Simulation summary

compound; system; functional; remark; E_diss at 0 K [eV]
the gas-phase dissociation MoO2Cl(NMe2)⁻ → MoO2Cl + NMe2⁻; -; ωB97M-V//ωB97X-D3(BJ); not checked against measurements; 4.87
breakup of the free negative ion RuI₂(CO)⁻ into RuI(CO) and I⁻ fragments; -; ωB97M-V//ωB97X-D3(BJ); "not checked against measurements; a ground state's spin is unsure"; 2.68
gas-phase dissociation AlMe(SH)⁺ → Al(SH)⁺ + CH3; -; ωB97M-V//ωB97X-D3(BJ); not checked against measurements; 3.59
gas-phase dissociation SnCl4(PMe3)⁺ (in loosely held pieces) → SnCl4⁺ + PMe3; -; ωB97M-V//ωB97X-D3(BJ); not checked against measurements; 3.86
the gas-phase dissociation ZrOF⁻ → ZrO⁻ + F; -; ωB97M-V//ωB97X-D3(BJ); not checked against measurements; 6.64
the gas-phase dissociation CF3C≡CH⁺ → CF2CCH⁺ + F; parent molecule: 3,3,3-trifluoropropyne; ωB97M-V//ωB97X-D3(BJ); not checked against measurements; 1.46
the gas-phase dissociation CoCl2(AsH3)⁺ → CoCl2 + AsH3⁺; -; ωB97M-V//ωB97X-D3(BJ); "not checked against measurements; a ground state's spin is unsure"; 0.85
gas-phase dissociation C2HF3⁺ → CHF=CF + F⁺; parent molecule: trifluoroethylene; ωB97M-V//ωB97X-D3(BJ); not checked against measurements; 13.15